First-principles data

r²SCAN run on Ce₂S₂Te (P3̄m1) finished: formation energy from the elements = -2.17 eV per atom
PET-MAD-S 1.6 (machine-learned potential) run on Al₂Ir₂Mg (Pmmn) finished: formation energy from the elements = -0.64 eV per atom
GGA-PBEsol run on Ga₂CaGeO₆ (R3̄) finished: formation energy from the elements = -2.18 eV per atom
r²SCAN run on Cu₂Rh (Cmcm) finished: formation energy from the elements = 0.07 eV per atom
HSE run on Cr₂U (Fd3̄m) finished: formation energy from the elements = 1.08 eV per atom
HSE run on AlZrSc5Sn (Amm2) finished: formation energy from the elements = -0.37 eV per atom
PET-OMat-S+D3(BJ) (machine-learned potential) run on Ag2ZnSiTe4 (I-4) finished: formation energy from the elements = -0.11 eV per atom
HSE run on Mg3SnSi2O8 (C2/m) finished: formation energy from the elements = -2.50 eV per atom
GGA-PBEsol run on ZnSr₄O₅ (I4/m) finished: formation energy from the elements = -2.44 eV per atom
r²SCAN run on NiPd₂Si₄ (R3̄m) finished: formation energy from the elements = -0.30 eV per atom
SevenNet-l3i5 (machine-learned potential) run on Sn₃WS₄Se₄ (R3m) finished: formation energy from the elements = -0.38 eV per atom
r2SCAN+rVV10 run on Nb₄S₆TeSe (Pm) (remark: doubtful: it includes the strain energy of another functional's geometry) finished: formation energy from the elements = -1.10 eV per atom
GGA-PBEsol run on Ga₄Fe₃Ru (P4/mmm) finished: formation energy from the elements = -0.17 eV per atom
PET-MAD-S 1.6 (machine-learned potential) run on Mg₄SSe₂Te (R3m) finished: formation energy from the elements = -1.39 eV per atom
r2SCAN-L run on Sc₁₀Sb₃P₅Te₂ (Amm2) (remark: doubtful: it includes the strain energy of another functional's geometry) finished: formation energy from the elements = -1.32 eV per atom
GGA-PBEsol run on TiCo₂Si₂ (I4/mmm) finished: formation energy from the elements = -0.69 eV per atom
r2SCAN+D4 run on C₄H₆N₂S₃ (P2₁/c) (remark: doubtful: it includes the strain energy of another functional's geometry) finished: formation energy from the elements = -0.03 eV per atom
MS-B86bl run on Al₆TiNi₃Pt₂ (Amm2) (remark: doubtful: it includes the strain energy of another functional's geometry) finished: formation energy from the elements = -0.71 eV per atom
r²SCAN run on Mg₅SSeTe₃ (R3m) finished: formation energy from the elements = -1.21 eV per atom
r²SCAN run on SnGaPu (P6/mmm) (remark: doubtful: it includes the strain energy of another functional's geometry) finished: formation energy from the elements = -0.38 eV per atom
revTPSS run on PbRbIBr₂ (Cmc2₁) (remark: doubtful: it includes the strain energy of another functional's geometry) finished: formation energy from the elements = -1.29 eV per atom
GGA-PBEsol run on Sc₃Ca₂Se₆ (C2/m) finished: formation energy from the elements = -1.85 eV per atom
DFT-LDA run on ScYH₂ClI₃ (P3m1) (remark: doubtful: it includes the strain energy of another functional's geometry) finished: formation energy from the elements = -1.55 eV per atom
rVV10 run on Nb3VS6Se2 (P3m1) finished: formation energy from the elements = -1.02 eV per atom
MACE-MPA-0 (machine-learned potential) run on Ga₄InP₃Sb₂ (Imm2) finished: formation energy from the elements = -0.24 eV per atom
rev-vdW-DF2 run on H₄ZnO₂F₂ (C2/m) finished: formation energy from the elements = -1.51 eV per atom
PET-OMat-S (machine-learned potential) run on AlAgRhTi (I4̄m2) finished: formation energy from the elements = -0.36 eV per atom
AM05 run on BaMoV2O8 (P-3m1) (remark: doubtful: it includes the strain energy of another functional's geometry) finished: formation energy from the elements = -2.50 eV per atom
RPA@r2SCAN run on TiCo2Si6 (P-3m1) finished: formation energy from the elements = -0.27 eV per atom
r²SCAN run on Sc₂S₂Se (Immm) finished: formation energy from the elements = -2.12 eV per atom
HSE run on Zr₂N₂Te (P6₃/mmc) (remark: doubtful: it includes the strain energy of another functional's geometry) finished: formation energy from the elements = -1.62 eV per atom
DFT-LDA run on Al₂MoTi₃ (P3̄m1) (remark: doubtful: it includes the strain energy of another functional's geometry) finished: formation energy from the elements = -0.37 eV per atom